1. tetragonal WCoIrRh (space group I$\bar{4}$m2, tetragonal): DFT (PBEsol) cell volume per atom 13.4 Å³ per atom